DFT results

amorphous InGaZnO$_{4}$ generated with a cooling rate of 3 K/ps, In atom (neighbours O at 2.07, 2.15, 2.16, 2.24 and 2.38 Å; nearest metal Zn at 3.00 Å; 4.3 Å from the defect) at an O vacancy (charge +1; the missing O was bonded to 3 In and 1 Zn; nearest metals In at 2.1 Å, Zn at 2.2 Å, In at 2.6 Å, In at 3.1 Å and In at 3.3 Å); HSE06 on r2SCAN geometries (remark: not checked against measurements; a learned potential made the glass; it may ionize in a larger cell; this method's Ga and In couplings were 30 to 70% too small in two measured radicals; the isotropic part lacks core polarization; this form is never the stable one in HSE06); isotropic ¹¹⁵In hyperfine coupling 232 MHz; principal ¹¹⁵In hyperfine value (smallest in size) 231 MHz; principal ¹¹⁵In hyperfine value (middle in size) 231 MHz; principal ¹¹⁵In hyperfine value (largest in size) 233 MHz
amorphous mixed oxide of indium, gallium and zinc in the atomic proportions 1:3:2, In atom (neighbours O at 2.12, 2.19, 2.26 and 2.39 Å; H at 2.16 Å; nearest metal Ga at 2.95 Å; 2.16 Å from the defect) with the most spin in its sphere at an O vacancy holding one H (charge 0; as H on metal; the missing O was bonded to 1 In, 1 Ga and 1 Zn; nearest metals Zn at 1.9 Å, In at 2.2 Å, Ga at 2.9 Å, Zn at 3.3 Å and Zn at 3.7 Å); LAK on r2SCAN geometries (remark: not checked against measurements; a learned potential made the glass; the isotropic part lacks core polarization; this form is never the stable one in HSE06); isotropic ¹¹⁵In hyperfine coupling 2660 MHz; principal ¹¹⁵In hyperfine value (smallest in size) 2580 MHz; principal ¹¹⁵In hyperfine value (middle in size) 2581 MHz; principal ¹¹⁵In hyperfine value (largest in size) 2820 MHz
amorphous In-Ga-Zn oxide (In:Ga:Zn = 5:1:6), In atom (neighbours O at 2.04, 2.08, 2.12, 2.20 and 2.24 Å; nearest metal In at 3.02 Å; 3.03 Å from the defect) at interstitial H (charge 0; as H on metal; nearest metals Zn at 1.7 Å, Zn at 1.7 Å, In at 3.0 Å, Ga at 3.3 Å and Zn at 3.7 Å); HSE06 on r2SCAN geometries (remark: a learned potential made the glass; the structure isn't a minimum in HSE06; this method's Ga and In couplings were 30 to 70% too small in two measured radicals; the isotropic part lacks core polarization; this form is never the stable one in HSE06); isotropic ¹¹⁵In hyperfine coupling -39.5 MHz; principal ¹¹⁵In hyperfine value (smallest in size) -39.2 MHz; principal ¹¹⁵In hyperfine value (middle in size) -39.3 MHz; principal ¹¹⁵In hyperfine value (largest in size) -40.1 MHz
amorphous mixed oxide of indium, gallium and zinc in the atomic proportions 2:3:1, In atom (neighbours O at 2.17, 2.18, 2.19, 2.21 and 2.36 Å; H at 1.98 Å; nearest metal In at 2.98 Å; 1.98 Å from the defect) at an O vacancy holding one H (charge 0; as H on metal; the missing O was bonded to 1 In and 2 Ga; nearest metals Ga at 1.8 Å, Ga at 1.9 Å, In at 2.2 Å, Ga at 3.5 Å and Ga at 3.8 Å); LAK on r2SCAN geometries (remark: not checked against measurements; a learned potential made the glass; the isotropic part lacks core polarization; this form is never the stable one in HSE06); isotropic ¹¹⁵In hyperfine coupling 190 MHz; principal ¹¹⁵In hyperfine value (smallest in size) 179 MHz; principal ¹¹⁵In hyperfine value (middle in size) 180 MHz; principal ¹¹⁵In hyperfine value (largest in size) 211 MHz
amorphous oxide of In and Ga in the atomic ratio 1:1, In atom (neighbours O at 2.07, 2.10, 2.15, 2.21 and 2.21 Å; nearest metal Ga at 3.15 Å; 2.45 Å from the defect) at an O vacancy (charge +1; the missing O was bonded to 3 In and 1 Ga; nearest metals Ga at 2.1 Å, In at 2.1 Å, In at 2.3 Å, In at 2.5 Å and Ga at 3.3 Å); LAK on r2SCAN geometries (remark: not checked against measurements; a learned potential made the glass; the isotropic part lacks core polarization; this form is never the stable one in HSE06); isotropic ¹¹⁵In hyperfine coupling 145 MHz; principal ¹¹⁵In hyperfine value (smallest in size) 139 MHz; principal ¹¹⁵In hyperfine value (middle in size) 142 MHz; principal ¹¹⁵In hyperfine value (largest in size) 156 MHz
amorphous mixed oxide of indium, gallium and zinc in the atomic proportions 4:1:1, In atom (neighbours O at 2.13, 2.17, 2.17, 2.22, 2.24 and 2.38 Å; nearest metal Zn at 2.80 Å; 3.72 Å from the defect) at an O vacancy holding one H (charge 0; as H on metal; the missing O was bonded to 3 In and 1 Zn; nearest metals Zn at 1.6 Å, In at 2.1 Å, In at 2.2 Å, In at 3.6 Å and In at 3.6 Å); HSE06 on r2SCAN geometries (remark: not checked against measurements; a learned potential made the glass; this method's Ga and In couplings were 30 to 70% too small in two measured radicals; the isotropic part lacks core polarization; this form is never the stable one in HSE06); isotropic ¹¹⁵In hyperfine coupling 57.1 MHz; principal ¹¹⁵In hyperfine value (smallest in size) 54.5 MHz; principal ¹¹⁵In hyperfine value (middle in size) 54.9 MHz; principal ¹¹⁵In hyperfine value (largest in size) 62.0 MHz
amorphous oxide of In and Zn in the atomic ratio 5:1, In atom (neighbours O at 2.06, 2.10, 2.11 and 2.12 Å; H at 2.41 Å; nearest metal In at 3.48 Å; 2.41 Å from the defect) at an O vacancy holding two H (charge +1; as two H on metals; the missing O was bonded to 3 In; nearest metals In at 2.1 Å, In at 2.1 Å, In at 2.2 Å, Zn at 3.3 Å and Zn at 3.4 Å); HSE06 on r2SCAN geometries (remark: a learned potential made the glass; the structure isn't a minimum in HSE06; this method's Ga and In couplings were 30 to 70% too small in two measured radicals; the isotropic part lacks core polarization; this form is never the stable one in HSE06); isotropic ¹¹⁵In hyperfine coupling -138 MHz; principal ¹¹⁵In hyperfine value (smallest in size) -130 MHz; principal ¹¹⁵In hyperfine value (middle in size) -141 MHz; principal ¹¹⁵In hyperfine value (largest in size) -143 MHz
amorphous In-Zn oxide (In:Zn = 1:1), In atom (neighbours O at 2.08, 2.11, 2.16, 2.21, 2.23 and 2.51 Å; nearest metal Zn at 3.00 Å; 3.27 Å from the defect) at interstitial H (charge 0; as H on metal; nearest metals Zn at 1.8 Å, Zn at 1.8 Å, In at 2.9 Å, In at 3.0 Å and Zn at 3.2 Å); LAK on r2SCAN geometries (remark: a learned potential made the glass; the structure isn't a minimum in HSE06; the isotropic part lacks core polarization; this form is never the stable one in HSE06); isotropic ¹¹⁵In hyperfine coupling -47.5 MHz; principal ¹¹⁵In hyperfine value (smallest in size) -46.5 MHz; principal ¹¹⁵In hyperfine value (middle in size) -47.2 MHz; principal ¹¹⁵In hyperfine value (largest in size) -48.8 MHz
amorphous oxide of In and Ga in the atomic ratio 1:2, In atom (neighbours O at 2.12, 2.14, 2.15 and 2.31 Å; nearest metal Ga at 3.00 Å; 2.0 Å from the defect) with the most spin in its sphere at an O vacancy (charge +1; the missing O was bonded to 1 In and 3 Ga; nearest metals In at 2.0 Å, Ga at 2.1 Å, Ga at 2.2 Å, Ga at 2.4 Å and Ga at 3.1 Å); HSE06 on r2SCAN geometries (remark: not checked against measurements; a learned potential made the glass; this method's Ga and In couplings were 30 to 70% too small in two measured radicals; the isotropic part lacks core polarization; this form is never the stable one in HSE06); isotropic ¹¹⁵In hyperfine coupling 5093 MHz; principal ¹¹⁵In hyperfine value (smallest in size) 5022 MHz; principal ¹¹⁵In hyperfine value (middle in size) 5027 MHz; principal ¹¹⁵In hyperfine value (largest in size) 5230 MHz
amorphous oxide of In and Ga in the atomic ratio 3:1, In atom (neighbours O at 2.10, 2.14, 2.16, 2.20, 2.38 and 2.47 Å; nearest metal In at 3.17 Å; 4.55 Å from the defect) at an O vacancy (charge +1; the missing O was bonded to 1 In and 2 Ga; nearest metals Ga at 1.7 Å, In at 2.1 Å, Ga at 2.4 Å, Ga at 2.7 Å and Ga at 3.5 Å); HSE06 on r2SCAN geometries (remark: not checked against measurements; a learned potential made the glass; this method's Ga and In couplings were 30 to 70% too small in two measured radicals; the isotropic part lacks core polarization; this form is never the stable one in HSE06); isotropic ¹¹⁵In hyperfine coupling 65.8 MHz; principal ¹¹⁵In hyperfine value (smallest in size) 63.1 MHz; principal ¹¹⁵In hyperfine value (middle in size) 63.3 MHz; principal ¹¹⁵In hyperfine value (largest in size) 70.9 MHz
amorphous mixed oxide of indium, gallium and zinc in the atomic proportions 1:1:4, In atom (neighbours O at 2.05, 2.06, 2.19, 2.24 and 2.30 Å; nearest metal Zn at 3.06 Å; 4.37 Å from the defect) at an O vacancy (charge +1; the missing O was bonded to 1 Ga and 2 Zn; nearest metals Ga at 1.8 Å, Zn at 2.0 Å, Zn at 2.3 Å, Zn at 3.1 Å and Zn at 3.1 Å); DFT-r2SCAN (remark: not checked against measurements; a learned potential made the glass; this method's Ga and In couplings were 30 to 70% too small in two measured radicals; the isotropic part lacks core polarization; this form is never the stable one in HSE06); isotropic ¹¹⁵In hyperfine coupling 55.5 MHz; principal ¹¹⁵In hyperfine value (smallest in size) 53.4 MHz; principal ¹¹⁵In hyperfine value (middle in size) 53.6 MHz; principal ¹¹⁵In hyperfine value (largest in size) 59.4 MHz
amorphous mixed oxide of indium, gallium and zinc in the atomic proportions 1:2:1, In atom (neighbours O at 2.03, 2.06, 2.08 and 2.12 Å; nearest metal Zn at 3.11 Å; 2.55 Å from the defect) at an O vacancy (charge +1; the missing O was bonded to 1 In, 1 Ga and 1 Zn; nearest metals Ga at 1.9 Å, Zn at 2.3 Å, In at 2.5 Å, Ga at 3.2 Å and Zn at 3.2 Å); HSE06 on r2SCAN geometries (remark: not checked against measurements; a learned potential made the glass; this method's Ga and In couplings were 30 to 70% too small in two measured radicals; the isotropic part lacks core polarization; this form is never the stable one in HSE06); isotropic ¹¹⁵In hyperfine coupling 241 MHz; principal ¹¹⁵In hyperfine value (smallest in size) 235 MHz; principal ¹¹⁵In hyperfine value (middle in size) 235 MHz; principal ¹¹⁵In hyperfine value (largest in size) 252 MHz
amorphous oxide of In and Ga in the atomic ratio 1:5, In atom (neighbours O at 2.09, 2.12, 2.16, 2.19 and 2.29 Å; nearest metal Ga at 3.05 Å; 5.21 Å from the defect) at an O vacancy holding one H (charge 0; as H on metal; the missing O was bonded to 3 Ga; nearest metals Ga at 1.8 Å, Ga at 2.0 Å, Ga at 2.7 Å, Ga at 3.1 Å and Ga at 3.4 Å); DFT-r2SCAN (remark: not checked against measurements; a learned potential made the glass; this method's Ga and In couplings were 30 to 70% too small in two measured radicals; the isotropic part lacks core polarization; this form is never the stable one in HSE06); isotropic ¹¹⁵In hyperfine coupling 82.1 MHz; principal ¹¹⁵In hyperfine value (smallest in size) 81.3 MHz; principal ¹¹⁵In hyperfine value (middle in size) 81.6 MHz; principal ¹¹⁵In hyperfine value (largest in size) 83.5 MHz
amorphous mixed oxide of indium, gallium and zinc in the atomic proportions 1:1:2, In atom (neighbours O at 2.11, 2.12, 2.13, 2.21 and 2.32 Å; nearest metal Zn at 3.10 Å; 2.49 Å from the defect) at an O vacancy (charge +1; the missing O was bonded to 2 In and 2 Zn; nearest metals Zn at 1.8 Å, In at 2.2 Å, In at 2.5 Å, Zn at 2.6 Å and Ga at 3.3 Å); LAK on r2SCAN geometries (remark: not checked against measurements; a learned potential made the glass; the isotropic part lacks core polarization; this form is never the stable one in HSE06); isotropic ¹¹⁵In hyperfine coupling 324 MHz; principal ¹¹⁵In hyperfine value (smallest in size) 308 MHz; principal ¹¹⁵In hyperfine value (middle in size) 311 MHz; principal ¹¹⁵In hyperfine value (largest in size) 355 MHz
amorphous In-Ga-Zn oxide (In:Ga:Zn = 3:2:1), In atom (neighbours O at 2.02, 2.10, 2.10 and 2.16 Å; nearest metal In at 3.34 Å; 4.11 Å from the defect) at an O vacancy (charge +1; the missing O was bonded to 3 In and 1 Ga; nearest metals In at 1.6 Å, Ga at 2.0 Å, In at 2.5 Å, In at 2.7 Å and Zn at 3.3 Å); DFT-r2SCAN (remark: not checked against measurements; a learned potential made the glass; it may ionize in a larger cell; this method's Ga and In couplings were 30 to 70% too small in two measured radicals; the isotropic part lacks core polarization; this form is never the stable one in HSE06); isotropic ¹¹⁵In hyperfine coupling 494 MHz; principal ¹¹⁵In hyperfine value (smallest in size) 491 MHz; principal ¹¹⁵In hyperfine value (middle in size) 492 MHz; principal ¹¹⁵In hyperfine value (largest in size) 499 MHz
amorphous oxide of In and Ga in the atomic ratio 2:1, In atom (neighbours O at 2.09, 2.12, 2.16, 2.23 and 2.24 Å; nearest metal Ga at 3.16 Å; 4.3 Å from the defect) at an O vacancy (charge +1; the missing O was bonded to 1 In and 2 Ga; nearest metals Ga at 1.8 Å, Ga at 2.1 Å, In at 2.3 Å, In at 3.1 Å and In at 3.5 Å); HSE06 on r2SCAN geometries (remark: not checked against measurements; a learned potential made the glass; it may ionize in a larger cell; this method's Ga and In couplings were 30 to 70% too small in two measured radicals; the isotropic part lacks core polarization; this form is never the stable one in HSE06); isotropic ¹¹⁵In hyperfine coupling 108 MHz; principal ¹¹⁵In hyperfine value (smallest in size) 107 MHz; principal ¹¹⁵In hyperfine value (middle in size) 107 MHz; principal ¹¹⁵In hyperfine value (largest in size) 110 MHz